First-principles data

Calculations on a neutral S-on-Si antisite in a sheet of SiS (48-atom cell, Si-rich) with HSE06 hybrid DFT (remark: doubtful: it includes the strain energy of another functional's geometry) yield a formation enthalpy of 4.45 eV.
Calculations on neutral V_S (next to 2 Sn and 1 Ti) in WTiSn2S8 [C2/m] (24-atom cell, from the pure elements) with DFT (PBEsol) yield a formation enthalpy of 0.52 eV.
Calculations on a neutral Li vacancy in Li2BaMnV2O8 [P-3] (42-atom cell, from the pure elements) with r2SCAN meta-GGA yield a formation enthalpy of 3.37 eV.
Calculations on a neutral Zn vacancy (site 3 of 3) in Mg3CdZn3O7 [Cm] (28-atom cell, from the pure elements) with MACE-MPA-0 (machine-learned potential) yield a formation enthalpy of 4.73 eV.
Calculations on neutral V_Cd in CdHg2ZnTe4 [P1] (32-atom cell, from the pure elements) with DFT (PBEsol) yield a formation enthalpy of 1.97 eV.
With N12, we obtain for neutral V_Ir (site 3 of 3) in Y2Ir4Ge3Si [P-4m2] (30-atom cell, from the pure elements) (remark: doubtful: it includes the strain energy of another functional's geometry) a formation enthalpy of 1.73 eV.
Calculations on neutral V_Ga (site 6 of 6) in Ga6Se5S [P3m1] (36-atom cell, from the pure elements) with PET-OMat-S (machine-learned potential) (remark: doubtful: it includes the strain energy of another functional's geometry) yield a formation enthalpy of 2.36 eV.
Calculations on a neutral N vacancy (next to 3 Ti and 1 W) in TiWN2 [P3m1] (32-atom cell, from the pure elements) with DFT (PBEsol) yield a formation enthalpy of 2.47 eV.
With vdW-DF2, we obtain for neutral F_i in In2AlN2As [Imm2] (30-atom cell, from the pure elements) (remark: doubtful: it includes the strain energy of another functional's geometry) a formation enthalpy of -2.21 eV.
Calculations on a neutral Gd-on-Al antisite in GdAlO3 [R-3c] (40-atom cell, from the pure elements) with HSE06 hybrid DFT (remark: doubtful: it includes the strain energy of another functional's geometry) yield a formation enthalpy of 3.52 eV.
Calculations on neutral V_Ni in NiAu4Cu3 [Pmmm] (32-atom cell, from the pure elements) with r2SCAN meta-GGA yield a formation enthalpy of 0.09 eV.
Calculations on a neutral Ge vacancy in SnCo3Ge2 [P6/mmm] (36-atom cell, from the pure elements) with SOGGA (remark: doubtful: it includes the strain energy of another functional's geometry) yield a formation enthalpy of 3.45 eV.
Calculations on neutral V_Sc in ScTiPd2 [P4/mmm] (32-atom cell, from the pure elements) with PET-MAD-S 1.6 (machine-learned potential) yield a formation enthalpy of 1.24 eV.
With DFT (PBEsol), we obtain for neutral Ar_i in CsCuSe4 [P212121] (48-atom cell, from the pure elements) a formation enthalpy of 1.30 eV.
Calculations on neutral Al_In in In2Ga4AlSb7 [Imm2] (28-atom cell, from the pure elements) with DFT (PBEsol) yield a formation enthalpy of -0.12 eV.
Calculations on neutral V_As (site 5 of 7) in In3GaAl3As7 [Imm2] (28-atom cell, from the pure elements) with r2SCAN meta-GGA (remark: doubtful: it includes the strain energy of another functional's geometry) yield a formation enthalpy of 3.22 eV.
Calculations on neutral V_Al in CuCdAlS3 [Cm] (36-atom cell, from the pure elements) with optB88-vdW (remark: doubtful: it includes the strain energy of another functional's geometry) yield a formation enthalpy of 4.27 eV.
With DFT (PBEsol), we obtain for neutral H_i in NiCu3 [I4/mmm] (32-atom cell, Cu-rich) a formation enthalpy of -0.07 eV.
With SOGGA, we obtain for neutral C_Ge (1-fold site) in Ge3SiC4 [Pm] (32-atom cell, from the pure elements) (remark: doubtful: it includes the strain energy of another functional's geometry) a formation enthalpy of 1.64 eV.
Calculations on a neutral Br vacancy in PH4Br [P4/nmm] (48-atom cell, from the pure elements) with DFT-LDA (remark: doubtful: it includes the strain energy of another functional's geometry) yield a formation enthalpy of 5.07 eV.
With PET-OMat-S (machine-learned potential), we obtain for a neutral Ta-on-Se antisite in TaNb4Se2S2 [C2/m] (27-atom cell, from the pure elements) a formation enthalpy of 3.54 eV.
With DFT (PBEsol), we obtain for neutral v_V (next to 3 C and 3 N) in Nb2VCN2 [P3m1] (48-atom cell, from the pure elements) a formation enthalpy of 4.18 eV.
With BEEF-vdW, we obtain for neutral Ta_Nb in Ta5NbC6 [P-3m1] (48-atom cell, from the pure elements) (remark: doubtful: it includes the strain energy of another functional's geometry) a formation enthalpy of -0.07 eV.
Calculations on neutral V_Cu in Co3CuAl2 [P4mm] (24-atom cell, from the pure elements) with MS0 (remark: doubtful: it includes the strain energy of another functional's geometry) yield a formation enthalpy of 0.49 eV.